Computed values

At the LAK + Boltzmann transport with a constant mean free path level, B33 TiNi (r²SCAN geometry, a < c < b setting) (remark: the same calculation in r2SCAN missed its lab check) shows a low-field ordinary Hall constant at 295 K for a field applied along the a direction (positive if hole-like) of -3.16 ×10⁻¹⁰ m³/C, an ordinary R<sub>H</sub> at 295 K (H ∥ b, low-field limit, negative if electron-like) of 0.452 ×10⁻¹⁰ m³/C, an ordinary Hall resistivity per unit field ρ<sub>H</sub>/B at 295 K for weak B along c (negative for electron-like conduction) of -2.86 ×10⁻¹⁰ m³/C and an ordinary Hall coefficient R<sub>0</sub> in the weak-field limit at 295 K, averaged over directions (negative for electron-like carriers) of -1.85 ×10⁻¹⁰ m³/C.
At the TASK level, an O vacancy with added 2 H near the interface of amorphous HfO2 on amorphous SiO2 (0.3 Å into the amorphous HfO2 from interface 1) (remark: one site in one model; a metastable level in HSE06; the same calculation in HSE06 missed its lab check) shows a thermodynamic transition level ε(+2/+1) relative to the valence band maximum of amorphous HfO<sub>2</sub> of 3.91 eV and a thermodynamic transition level ε(-1/-2) relative to the valence band maximum of amorphous HfO<sub>2</sub> of 3.84 eV.
According to transition-state theory on ωB97M-V//r2SCAN+rVV10 with a CCSD(T) cluster correction, the etch step (*O)3Si(OH) + HF(g) + HF(g) → (*O)2SiF(OH) + *OH + HF(g) (HF breaking the Si-O back bond, with a second HF as the proton's relay) on a-SiO<sub>2</sub> with 4.1 OH/nm² (initial first coordination shell of one Si: four O neighbors at 1.60, 1.63, 1.64, 1.64 Å, in-plane cell area 1.45 nm²) (remark: r2SCAN+rVV10 missed its lab check on barriers; one patch of a glass that a learned potential made; one site of one small amorphous model; the surface is metastable, as it has a lower form) has a log10(k/s⁻¹) from the adsorbed state at 25 °C of -7.5, a log10(k/s⁻¹) from the adsorbed state at 250 °C of 0.8 and a log10(k/s⁻¹) from the adsorbed state at 600 °C of 5.2.
At the r2SCAN+rVV10//PBE0-D3(BJ) level, the gas-phase reaction Al(N(CH3)2)I2 → AlHI2 + CH3NCH2 (remark: not checked against measurements) shows a reaction enthalpy Δ<sub>r</sub>H at T = 298 K of 193.1 kJ/mol.
According to r2SCAN + transition-state theory with a kT/h prefactor, near-interface N vacancy in SiO<sub>2</sub>/GaN(1-100) (3.3 Å into the GaN from interface 1, total charge +2, reaction: H in the N vacancy → the vacancy + H on a nearby anion) (remark: one path at one site in one model; not checked against measurements) has a log10 of the forward rate constant (s⁻¹) from the ZPE-corrected barrier at 125 °C of -11.8, a log10 of the forward rate constant (s⁻¹) from the ZPE-corrected barrier at 400 °C of -1.5, a log10(k<sub>reverse</sub> [s⁻¹]) at 125 °C, incl. ZPE of 1.2 and a log10(k<sub>reverse</sub> [s⁻¹]) at 400 °C, incl. ZPE of 6.2.
At the ωB97M-V//ωB97X-D3(BJ) level, the gas-phase dissociation NiHI⁻ → NiH + I⁻ (remark: not checked against measurements) shows a ΔE<sub>diss</sub>(0 K) of 1.92 eV.
At the rev-vdW-DF2 level, As in place of one Ru atom 4.2 Å below the Ru(0001) surface (remark: this method missed its lab check on pure metals) shows a ΔE<sub>sub</sub> (As from AsH<sub>3</sub>(g) − 3/2 H<sub>2</sub>(g), Ru to Ru(s)) of 0.04 eV.
At the transition-state theory on rev-vdW-DF2//r2SCAN+rVV10 level, the reaction [C6H6N]* + HfCl4 → Cl* + [C6H6N]HfCl3 at a full inhibitor layer of aniline (bound by aniline → C6H6N* + H*; 4.5 per nm²) on bare C54-phase TiSi<sub>2</sub>(001) (surface cell area 1.57 nm², p = 10 Pa) (remark: not checked against measurements; from a constrained structure, not a true saddle; the slab has a lower form; with estimated vibrations) shows an Arrhenius activation energy at 250 °C, relative to the adsorbed state of 1.65 eV, a log10 of the first-order rate constant for reaction of the adsorbed species, in s⁻¹, at 250 °C of -2.8 and a log10 of the reaction probability per impingement at T = 250 °C of -18.6.
At the RPBE//rev-vdW-DF2 level, the reaction MoBr4(g) + SiH4(g) → Mo(s) + SiBr4(g) + 2 H2(g) (remark: this method missed its lab check, putting depositions too far uphill) shows a ΔE<sub>el</sub> for the reaction of -1.59 eV, a reaction free energy at 200 °C with each gas at 1 bar of -1.92 eV, a reaction free energy at 300 °C with each gas at 1 bar of -1.98 eV and a reaction free energy at 400 °C with each gas at 1 bar of -2.04 eV.
According to r2SCAN+rVV10, the etch step (*Ge)(*GeH)(*Si)Si(OH) + HF(g) → (*Ge)(*GeH)SiF(OH) + *SiH (HF breaking the Si-Si back bond) on (100)-oriented Si<sub>0.5</sub>Ge<sub>0.5</sub> with every surface dimer passivated as Si–OH and Ge–H, on alternate sides of the dimer row (attack on the 2.36 Å bond of Si, initial distances to O, Si, Ge and Ge of 1.66, 2.36, 2.40 and 2.47 Å respectively, 1.22 nm² slab cell) (remark: this method missed its lab check on barriers; one random arrangement of the alloy) has a barrier height ΔE‡ above the adsorbed pre-reaction complex of 1.74 eV, an E(TS) − E(separated reactants) of 1.01 eV and a back-reaction barrier of 2.06 eV.
According to r2SCAN ΔSCF on r2SCAN+rVV10 geometries, an F atom (bonded to Cl, and to Al of the surface) of intact adsorbed ClF3 on bare α-Al2O3(0001) (coverage 0.73 per nm²) (remark: not checked against measurements; at best metastable, as a reacted form is lower) has an initial-state part of the F 1s shift (relative to F bonded to Cl in gaseous ClF3, 1.71 Å from its heavy neighbour) of 0.59 eV.
According to r2SCAN+rVV10, polar orthorhombic (Pca21) Hf0.5Zr0.5O2 with Gd on 12.5% of the cation sites and compensating vacancies on 3.12% of the O sites ((001) film at +2% biaxial strain, one quasi-random Hf14Zr14Gd4O62 cell) (remark: not checked against measurements) has a unit-cell parameter a of 5.373 angstrom, a unit-cell parameter b of 5.189 angstrom and a c lattice parameter of 5.075 angstrom.